When La$_2$NiSb (space group Pnma) is calculated with PET-OMat-S (machine-learned potential), the bulk modulus is 50 GPa.
We ran SevenNet-0 (machine-learned potential) on TaWCo9Cu (space group R3m) and found that its C44 is 54.45 GPa, its Poisson's ratio (Voigt–Reuss–Hill average) is 0.375, its isotropic aggregate V$_P$ is 5.104 km s⁻¹, its S-wave velocity of the polycrystalline material is 2.281 km s⁻¹ and its Debye temperature from elastic constants is 336.1 K.